| compound | space group | case | theory | remark | result |
|---|---|---|---|---|---|
| α-quartz SiO₂ | - | point defect Ir_Si, N↑ − N↓ equivalent to 1 μB at q = -2 and 2 μB at q = -3, higher-lying local minimum at q = -2 | r2SCAN | the spin is unsure; an unsure charge correction; this method missed its lab check | charge-state transition level (-3/-2) referenced to the VBM 5.82 eV; charge-state transition level (-3/-2) under the CBM 0.78 eV |
| a-InGaZnO₄ obtained at a quenching rate of 3 K ps⁻¹ | - | O atom (bonded to 1 In, 1 Ga and 1 Zn; 3.77 Å from the defect) at interstitial H (charge -1; as H on metal; nearest metals Zn at 1.6 Å, Ga at 2.0 Å, Zn at 2.2 Å, Zn at 2.8 Å and Ga at 2.9 Å) | LAK on r2SCAN geometries | such values missed their lab check; a learned potential made the glass; usually not the lowest form at this charge | nuclear quadrupole coupling constant C_Q of ¹⁷O 4.08 MHz |
| Ru | P63/mmc | randomly placed interstitial B atoms, 12.0 per 100 lattice sites | PBEsol | - | density 11.9 g/cm^3; (V − V_perfect)/V_perfect at equal number of lattice sites (uncertainty ≥ 0.5 pp) 7.6 % |
| a-HfO₂ (6.7 OH/nm²) | - | reaction [C6H5S]* + HfCl4 → Cl* + [C6H5S]HfCl3 at a full inhibitor layer of benzenethiol (bound by PhSH + OH* → C6H5S* + H2O; 4.2 per nm²), less one molecule per cell,, simulation cell cross-section 1.19 nm² | optB88-vdW//r2SCAN+rVV10 | not checked against measurements; one patch of a glass that a learned potential made | reaction energy from the separated reactants to the separated products 0.23 eV |
| clean Mo(110) | - | full inhibitor layer of CF3C2H4SH (bound by CF3C2H4SH → C3H4SF3* + ½ H2), A = 1.54 nm², θ = 5.9 molecules nm⁻² | rev-vdW-DF2//r2SCAN+rVV10 | r2SCAN+rVV10 missed its lab check on layers' densities and losses; its electronic state is in doubt | mean ΔE_rxn per molecule -2.33 eV; adsorption reaction energy of the weakest-bound molecule in the layer (negative = exothermic) -1.88 eV |